trigonal LaTaN2O (P3_221) by HLE17 => onset of strong absorption (10 per μm) 1.696 eV, reflectance at 589 nm 34.87 %, refractive index at 589 nm 3.500, extinction coefficient at 589 nm 1.117, refractive index at 193 nm 1.919, extinction coefficient at 193 nm 1.282
orthorhombic B6NP5 (Pmm2), +3% (001) biaxial strain, out-of-plane dimension fixed by DD-RSH-CAM => onset of strong absorption (10 per μm) 4.092 eV, reflectance at 589 nm 25.03 %, refractive index at 589 nm 3.002, extinction coefficient at 589 nm 0.023, refractive index at 193 nm 4.493, extinction coefficient at 193 nm 2.264
rhombohedral In2PbZrO6 (R3) by HSE06 hybrid DFT => onset of strong absorption (10 per μm) 4.159 eV, reflectance at 589 nm 14.03 %, refractive index at 589 nm 2.198, extinction coefficient at 589 nm 0.000, refractive index at 193 nm 2.470, extinction coefficient at 193 nm 1.161
trigonal PbZn7S7Se (P3m1) by mTASK => onset of strong absorption (10 per μm) 3.626 eV, reflectance at 589 nm 16.95 %, refractive index at 589 nm 2.399, extinction coefficient at 589 nm 0.046, refractive index at 193 nm 2.515, extinction coefficient at 193 nm 1.140
thortveitite-type Sc2Ge2O7, pressurized to 6 GPa by DFT (PBEsol) => onset of strong absorption (10 per μm) 4.990 eV, reflectance at 589 nm 11.62 %, refractive index at 589 nm 2.034, extinction coefficient at 589 nm 0.000, refractive index at 193 nm 2.550, extinction coefficient at 193 nm 1.023 [expt.: Sc2Ge2O7 (C2/m) at ambient pressure: refractive index 1.847]
cubic CaHfPb2O6 (F-43m) by OFR2 => onset of strong absorption (10 per μm) 3.601 eV, reflectance at 589 nm 19.10 %, refractive index at 589 nm 2.553, extinction coefficient at 589 nm 0.000, refractive index at 193 nm 2.057, extinction coefficient at 193 nm 1.425
monoclinic Ru2As3P (Pm) by HSE06 hybrid DFT => onset of strong absorption (10 per μm) 1.863 eV, reflectance at 589 nm 45.32 %, refractive index at 589 nm 4.895, extinction coefficient at 589 nm 1.029, refractive index at 193 nm 2.157, extinction coefficient at 193 nm 3.180
TlAgMnSnBr6 (R3) by HSE06 hybrid DFT => onset of strong absorption (10 per μm) 4.153 eV, reflectance at 589 nm 13.59 %, refractive index at 589 nm 2.168, extinction coefficient at 589 nm 0.000, refractive index at 193 nm 2.245, extinction coefficient at 193 nm 1.150
tetragonal Mg2Zn2SSe3 (P-42_1m) by DFT (PBEsol) => onset of strong absorption (10 per μm) 3.279 eV, reflectance at 589 nm 22.86 %, refractive index at 589 nm 2.829, extinction coefficient at 589 nm 0.085, refractive index at 193 nm 2.160, extinction coefficient at 193 nm 1.887
cubic PbTiO3 by RS-DDH => onset of strong absorption (10 per μm) 3.653 eV, reflectance at 589 nm 22.14 %, refractive index at 589 nm 2.777, extinction coefficient at 589 nm 0.000, refractive index at 193 nm 2.614, extinction coefficient at 193 nm 1.832 [expt.: PbTiO3 (tetragonal, P4mm): refractive index 2.75 (at 589 nm)]
monoclinic Y2Sc2InN5 (C2) by r2SCAN meta-GGA => onset of strong absorption (10 per μm) 2.316 eV, reflectance at 589 nm 29.94 %, refractive index at 589 nm 3.389, extinction coefficient at 589 nm 0.292, refractive index at 193 nm 2.489, extinction coefficient at 193 nm 1.686
rhombohedral Tl6WO12 (R-3) by r2SCAN meta-GGA => onset of strong absorption (10 per μm) 2.401 eV, reflectance at 589 nm 24.01 %, refractive index at 589 nm 2.881, extinction coefficient at 589 nm 0.322, refractive index at 193 nm 1.541, extinction coefficient at 193 nm 0.935
orthorhombic ScGeNO2 (Imma), same cell size and shape as ScTiNO2 by DFT (PBEsol) => onset of strong absorption (10 per μm) 2.456 eV, reflectance at 589 nm 26.32 %, refractive index at 589 nm 3.100, extinction coefficient at 589 nm 0.132, refractive index at 193 nm 1.959, extinction coefficient at 193 nm 1.617
KNiO6I (P312), +2.4% uniaxial strain along [0001] by SCAN => onset of strong absorption (10 per μm) 2.123 eV, reflectance at 589 nm 26.86 %, refractive index at 589 nm 3.089, extinction coefficient at 589 nm 0.417, refractive index at 193 nm 1.333, extinction coefficient at 193 nm 0.568
orthorhombic Li8SnGeO8 (Amm2), shear strain of +3% between the [010] and [001] directions by HSE06 hybrid DFT => onset of strong absorption (10 per μm) 5.508 eV, reflectance at 589 nm 6.640 %, refractive index at 589 nm 1.694, extinction coefficient at 589 nm 0.000, refractive index at 193 nm 1.919, extinction coefficient at 193 nm 0.382
orthorhombic CSe (Pnma), pressurized to 0.5 GPa by rev-vdW-DF2 => onset of strong absorption (10 per μm) 1.994 eV, reflectance at 589 nm 32.47 %, refractive index at 589 nm 3.505, extinction coefficient at 589 nm 0.682, refractive index at 193 nm 1.166, extinction coefficient at 193 nm 0.273
rhombohedral CO2 (R-3m), pressurized to 0.5 GPa by DD-PBE0 (remark: doubtful: the result may have an error that comes from the set-up or the analysis) => onset of strong absorption (10 per μm) 13.71 eV, reflectance at 589 nm 2.965 %, refractive index at 589 nm 1.416, refractive index at 193 nm 1.466 [expt.: CO2 (solid, Pa-3) at ambient pressure: refractive index 1.41 (at 589 nm)]
tetragonal SbGaO2Se (P4mm), -0.75% isotropic strain within the (001) plane by HSE06 hybrid DFT => onset of strong absorption (10 per μm) 2.911 eV, reflectance at 589 nm 24.22 %, refractive index at 589 nm 2.938, extinction coefficient at 589 nm 0.000, refractive index at 193 nm 2.082, extinction coefficient at 193 nm 2.008
PbAg2GeO4 (I222) by TPSS => onset of strong absorption (10 per μm) 2.221 eV, reflectance at 589 nm 24.27 %, refractive index at 589 nm 2.890, extinction coefficient at 589 nm 0.362, refractive index at 193 nm 1.693, extinction coefficient at 193 nm 1.060
tetragonal AuGaS2 (I-42d), same cell size and shape as AgGaS2 by HSE06 hybrid DFT => onset of strong absorption (10 per μm) 2.925 eV, reflectance at 589 nm 22.05 %, refractive index at 589 nm 2.752, extinction coefficient at 589 nm 0.211, refractive index at 193 nm 2.452, extinction coefficient at 193 nm 1.250
NaAg3ZrSe2S2 (Cmm2) by DFT (PBEsol) => onset of strong absorption (10 per μm) 2.689 eV, reflectance at 589 nm 23.42 %, refractive index at 589 nm 2.870, extinction coefficient at 589 nm 0.123, refractive index at 193 nm 2.202, extinction coefficient at 193 nm 1.256
Sn2Cd2S3Se (Pmm2) by CAM-B3LYP => onset of strong absorption (10 per μm) 4.352 eV, reflectance at 589 nm 15.97 %, refractive index at 589 nm 2.331, extinction coefficient at 589 nm 0.000, refractive index at 193 nm 2.814, extinction coefficient at 193 nm 0.804
rhombohedral CaGeC2O6 (R-3) by DFT (PBEsol) => onset of strong absorption (10 per μm) 3.591 eV, reflectance at 589 nm 12.33 %, refractive index at 589 nm 2.082, extinction coefficient at 589 nm 0.000, refractive index at 193 nm 2.488, extinction coefficient at 193 nm 0.965
K4NaLiB2P4 (Cm), at 3 GPa by DFT (PBEsol) => onset of strong absorption (10 per μm) 2.272 eV, reflectance at 589 nm 29.03 %, refractive index at 589 nm 3.328, extinction coefficient at 589 nm 0.162, refractive index at 193 nm 1.804, extinction coefficient at 193 nm 1.578
monoclinic BaSn2O3 (C2/c), pressurized to 2 GPa by GW (G₀W₀@HSE06) => onset of strong absorption (10 per μm) 2.932 eV, reflectance at 589 nm 17.35 %, refractive index at 589 nm 2.428, extinction coefficient at 589 nm 0.000, refractive index at 193 nm 1.909, extinction coefficient at 193 nm 1.020
monoclinic InSbP2O8 (C2/m) by r2SCAN meta-GGA => onset of strong absorption (10 per μm) 4.703 eV, reflectance at 589 nm 9.143 %, refractive index at 589 nm 1.867, extinction coefficient at 589 nm 0.000, refractive index at 193 nm 1.834, extinction coefficient at 193 nm 0.697
antifluorite Mg2Ge (Fm-3m), -1% uniaxial strain along [001] by DFT-LDA => onset of strong absorption (10 per μm) 1.626 eV, reflectance at 589 nm 52.12 %, refractive index at 589 nm 5.813, extinction coefficient at 589 nm 1.463, refractive index at 193 nm 0.424, extinction coefficient at 193 nm 2.097 [expt.: unstrained Mg2Ge (Fm-3m): refractive index 3.73]
tetragonal HfTiGe2O8 (I-4), -0.8% isotropic strain within the (001) plane by DFT (PBEsol) => onset of strong absorption (10 per μm) 2.873 eV, reflectance at 589 nm 19.11 %, refractive index at 589 nm 2.553, extinction coefficient at 589 nm 0.000, refractive index at 193 nm 2.239, extinction coefficient at 193 nm 1.260
tetragonal Ag2Li2TiS4 (I-42m) by HSE06 hybrid DFT => onset of strong absorption (10 per μm) 3.360 eV, reflectance at 589 nm 17.15 %, refractive index at 589 nm 2.414, extinction coefficient at 589 nm 0.000, refractive index at 193 nm 1.430, extinction coefficient at 193 nm 0.945
rhombohedral LiCa2AgCl6 (R3), pressurized to 1 GPa by N12 => onset of strong absorption (10 per μm) 5.311 eV, reflectance at 589 nm 8.979 %, refractive index at 589 nm 1.856, extinction coefficient at 589 nm 0.000, refractive index at 193 nm 2.460, extinction coefficient at 193 nm 0.541
triclinic Cd3GeO4 (P1), same cell size and shape as Hg3GeO4 by DFT (PBEsol) => onset of strong absorption (10 per μm) 2.068 eV, reflectance at 589 nm 26.54 %, refractive index at 589 nm 3.016, extinction coefficient at 589 nm 0.542, refractive index at 193 nm 1.583, extinction coefficient at 193 nm 0.806
monoclinic BiSeCl (P2_1/m) by MVS => onset of strong absorption (10 per μm) 3.310 eV, reflectance at 589 nm 22.04 %, refractive index at 589 nm 2.769, extinction coefficient at 589 nm 0.000, refractive index at 193 nm 1.207, extinction coefficient at 193 nm 2.465